Calculated properties

indium tellurate [P321, No. 150]
functional: r2SCAN
volume: 12.4 A^3/atom

LiO4SiTm [Pnma, No. 62]
functional: HSE06
remark: 4f levels left out
calculated band-gap energy: 6.65 eV

Hf3Rh4Si4 [Immm, No. 71]
functional: r2SCAN
mass per unit volume: 10.43 g/cm³
decomposition energy (negative if stable): 26 meV atom⁻¹
cohesion energy: 6.47 eV per atom
N(EF): 0.45 per eV per atom

Mg16Sr3 [P63/mmc, No. 194]
functional: r2SCAN
volume: 26.9 A^3/atom

AuGaLi2 (111) [F-43m, No. 216]
functional: r2SCAN
surface energy: 0.73 J m-2

laihunite (Fe3O8Si2)
functional: r²SCAN+U
bulk modulus B: 131 GPa

AgCd8Sb15 [C2]
functional: r²SCAN+rVV10
volume: 31.0 A^3/atom

NiO56Si8V15 [R3, No. 146]
functional: r2SCAN
calculated band-gap energy: 0.97 eV

Al5Bi3O12 [Ia-3d, No. 230]
functional: r2SCAN
volume: 11.5 A^3/atom

Zr4GaC3 [P63/mmc]
functional: r2SCAN
mass per unit volume: 6.48 g/cm³
decomposition energy (negative if stable): -3 meV atom⁻¹
cohesion energy: 6.99 eV per atom
N(EF): 0.18 per eV per atom

Ta7NbW4 [Immm], slab: large
functional: RPBE
H adsorption energy (RPBE): -0.92 eV

Gd6O12W [R-3, No. 148]
functional: r2SCAN
highest magnetic moment on any atom: 6.83 μ_B
magnetization: 0.00 T
lowest energy among non-FM spin configurations, referenced to FM: -5 meV per magnetic atom